First-principles data

Formula, Symmetry, System, Method, Result
SbTe3, No. 63, -, HISS+SOC, calculated band gap 0.00 eV
Be5Fe, F-43m, -1.5% uniaxial strain along [001], TM, "density of states within about 0.2 eV of the Fermi level 0.500 states/eV per atom; spin polarisation near the Fermi level -66.32 %; largest spin moment on one atom 1.475 μB; energy relative to the unstrained cell 1.395 meV/atom; uniaxial stress, positive in tension -3.805 GPa"
In2Al5As4P3, No. 160, -, r2SCAN, density 3.856 g/cm³; mean distance to the nearest neighbour 2.451 Å; lattice constant a 4.034 Å; lattice constant c 69.43 Å; mean distance from the P site to its 4 nearest neighbours 2.468 Å
CdGa2HfO6, No. 187, -, r2SCAN+rVV10, density of states within about 0.2 eV of the Fermi level 0.098 states/eV per atom